Simulation summary

formula & symmetry & case & method & result \\
\hline
Al1 Ir1 V6 & Pm$\bar{3}$ & neutral Ir-on-Al antisite ($\mathrm{Ir_{Al}}$), 32 atoms per supercell & GGA-PBEsol & density of electronic states g(E) within roughly 0.4 eV on either side of the Fermi level 0.954 states/eV per atom \\
Ag1 Au1 Pd6 & P4/mmm & substitutional Cu on the Pd site (CuPd) (next to 4 Ag and 8 Pd), 1 in every 24 substituted & GGA-PBEsol & density of electronic states g(E) within roughly 0.4 eV on either side of the Fermi level 1.137 states/eV per atom \\
ScFeC2 & P4/nmm & Mo substituting for Fe, 1 in 8 & GGA-PBEsol & density of electronic states g(E) within roughly 0.4 eV on either side of the Fermi level 0.534 states/eV per atom; degree of spin polarisation around E$_F$ -18.79 %; cell spin magnetic moment 3.325 μ_B; largest local magnetic moment (spin contribution) 0.642 μ_B \\
As1 Si1 Te2 Ti2 & - & free-standing 2D crystal & vdW-DF-cx & density of electronic states g(E) within roughly 0.4 eV on either side of the Fermi level 0.371 states/eV per atom \\
diplatinum silicide & I4/mmm & substitutional Mn on the Pt site (MnPt), 1 in every 16 substituted & r²SCAN & density of electronic states g(E) within roughly 0.4 eV on either side of the Fermi level 0.266 states/eV per atom \\
Y3TaPt12 & P4/mmm & - & AM05 & density of electronic states g(E) within roughly 0.4 eV on either side of the Fermi level 0.473 states/eV per atom \\
As2 Cs1 Ru2 & I4/mmm & neutral Ru self-interstitial ($\mathrm{Ru_{i}}$), 25 atoms per supercell & r2SCAN+rVV10 & density of electronic states g(E) within roughly 0.4 eV on either side of the Fermi level 0.793 states/eV per atom \\
Zr2InN & P63/mmc & P substituting for N, 1 in 8 & r2SCAN+SOC & density of electronic states g(E) within roughly 0.4 eV on either side of the Fermi level 0.397 states/eV per atom \\
Ni5 Pt3 & Cmmm & neutral Pt-site vacancy (VPt) (next to 10 Ni and 2 Pt), 32 atoms per supercell & r²SCAN & density of electronic states g(E) within roughly 0.4 eV on either side of the Fermi level 0.991 states/eV per atom; degree of spin polarisation around E$_F$ -62.47 %; cell spin magnetic moment 21.52 μ_B; largest local magnetic moment (spin contribution) 0.984 μ_B \\
diniobium carbide & P$\bar{3}$m1 & substitutional Sr on the Nb site (SrNb), 1 in every 18 substituted & HSE03 & density of electronic states g(E) within roughly 0.4 eV on either side of the Fermi level 0.416 states/eV per atom \\
AgCd & Pm-3m & Li substituting for Ag, 12.5% Li & GGA-PBEsol & density of electronic states g(E) within roughly 0.4 eV on either side of the Fermi level 0.246 states/eV per atom \\
Zr2WTiTe8 & C2/m & - & optB86b-vdW & density of electronic states g(E) within roughly 0.4 eV on either side of the Fermi level 0.596 states/eV per atom \\